First-principles data

RPBE gives diffusion of interstitial Ru along the Σ3(111)[1-10] symmetric tilt grain boundary of RuAl with the CsCl structure (remark: not checked against measurements) a ΔEm ([1-10]) of 1.88 eV, a ΔEm ([11-2]) of 1.88 eV, a lowest-direction migration energy relative to bulk of 1.82 eV and a migration barrier in the easiest direction minus the bulk's, plus the segregation energy of -2.10 eV.
RPBE on r2SCAN geometries predicts that Pt diffusing by the vacancy mechanism in tetragonal tungsten silicide WSi2 (I4/mmm, #139) (occupying the W lattice site, associated with a missing W atom) (remark: not checked against measurements; an upper bound; activation energies built on it missed their lab check) has an activation energy for migration within the (001) plane of 6.24 eV, an upper bound on the barrier to 3D long-range migration, Em of 7.12 eV and an energy of the highest solute–vacancy exchange transition state above the lowest-energy solute–vacancy pair of 2.79 eV.
RPBE on r2SCAN geometries predicts that interstitial Si diffusion in orthorhombic molybdenum nitride MoN (Pnma, #62) (cell edges ordered b < c < a) (remark: not checked against measurements; the perfect host can distort, which makes this less sure) has a migration barrier Em (∥ [010]) of 1.39 eV, an activation energy for migration within the (100) plane of 1.43 eV, a 3D migration barrier of 2.65 eV and a solution energy at the highest saddle point, relative to bulk Si of 7.52 eV.
PBEsol on r2SCAN geometries predicts that Au diffusing by the vacancy mechanism in tetragonal CuAl2 intermetallic (I4/mcm, #140) (occupying the Al lattice site, associated with a missing Al atom) (remark: not checked against measurements; an upper bound; activation energies built on it missed their lab check) has a migration barrier Em (∥ [001]) of 0.54 eV, an upper bound on Em for in-plane migration in (110) of 0.68 eV, an upper bound on the barrier to 3D long-range migration, Em of 0.87 eV and an energy of the highest solute–vacancy exchange transition state above the lowest-energy solute–vacancy pair of 0.54 eV.
optB86b-vdW on r2SCAN geometries predicts that interstitial Al diffusion in cubic zirconium nitride ZrN (Fm-3m, #225) (remark: not checked against measurements) has a 3D migration barrier of 2.12 eV and a solution energy at the highest saddle point, relative to bulk Al of 10.14 eV.
PBEsol on r2SCAN geometries predicts that interstitial Co diffusion in hexagonal vanadium aluminum carbide V2AlC (P63/mmc, #194) (remark: not checked against measurements) has an activation energy for migration within the (001) plane of 0.44 eV, an upper bound on the barrier to 3D long-range migration, Em of 5.11 eV and a solution energy at the highest saddle point, relative to bulk Co of 2.53 eV.
DFT-r2SCAN gives V_Re in tetragonal Re2Al intermetallic (I4/mmm, #139) (remark: this method missed its lab check on diffusion in compounds; the path's top is no true saddle, so the barrier is a little low) an in-plane migration energy Em (⊥ c) of 2.20 eV, an activation energy for diffusion in the basal plane (formation + migration), stoichiometric crystal at 300 °C of 4.84 eV, a migration barrier along c of 3.84 eV and a Q∥c (formation plus migration), stoichiometric crystal at 300 °C of 6.48 eV.
RPBE predicts that V_Al on the Ca-terminated C15 Al2Ca(100) surface (bulk-terminated, minimum-surface-energy termination) (remark: the same calculation in r2SCAN missed its lab check on pure metals' adatoms; its lowest form is Ca vacancy plus Ca on Al's site; this ideal face wouldn't be stable in equilibrium) has an E_mig along the faster of two orthogonal surface directions of 0.82 eV, an activation energy of diffusion, formation plus migration (along the faster of two perpendicular surface axes, stoichiometric crystal at 300 °C) of 1.14 eV, a migration barrier counted from the lowest metastable state on its path (along the faster of two perpendicular surface axes) of 0.63 eV, a migration energy along the slower of two perpendicular surface directions of 1.52 eV, an activation energy of diffusion, formation plus migration (along the slower of two perpendicular surface axes, stoichiometric crystal at 300 °C) of 1.84 eV and a migration barrier counted from the lowest metastable state on its path (along the slower of two perpendicular surface axes) of 1.33 eV.
DFT-r2SCAN gives Ta migration by the vacancy mechanism in MoSi2 (I4/mmm) (on Mo's site, paired with a vacancy of Mo) (remark: not checked against measurements; a structure wasn't relaxed in its final electronic state; an upper bound; activation energies built on it missed their lab check) an activation energy for migration within the (001) plane of 6.41 eV, an upper bound on the barrier to 3D long-range migration, Em of 9.29 eV and an energy of the highest solute–vacancy exchange transition state above the lowest-energy solute–vacancy pair of 5.95 eV.
DFT-r2SCAN predicts that the Ni vacancy on Si-terminated fluorite NiSi2(311) (bulk-terminated, minimum-surface-energy termination) (remark: this method missed its lab check on pure metals' adatoms; its lowest form is Si vacancy plus Si on Ni's site; a lower path may exist; a lower form of the defect may exist; may depend on the cell's size; this ideal face wouldn't be stable in equilibrium) has a migration energy Em for motion along [0-11] of 1.71 eV and a height of the saddle point above the unreconstructed defect for motion along [0-11] of 1.14 eV.
optB86b-vdW on r2SCAN geometries gives interstitial Cu diffusion in hexagonal zirconium boride ZrB2 (P6/mmm, #191) (remark: not checked against measurements) an activation energy for migration within the (001) plane of 2.41 eV, a 3D migration barrier of 2.58 eV, a true interstitial energy above the ground-state configuration on a host lattice site of 2.16 eV and a diffusion barrier between interstitial sites, excluding paths that rest on a host atom's site of 0.25 eV.
DFT-r2SCAN gives Co migration by the vacancy mechanism in Au (Fm-3m) (path: the lowest for long-range travel, on Au's site, paired with a vacancy of Au) an activation barrier for hopping of 0.59 eV.